Sr$_{2}$LaRh$_{9}$ [R$\bar{3}$m]
functional: r2SCAN
calculated band gap: 0.00 eV